{"formula": "Σ5 (670)_1/(92̄0)_2 ATGB (rotation axis [001]) in FCC Cu", "xc": "r²SCAN", "remark": "not checked against measurements", "separation energy [J m-2]": 2.76}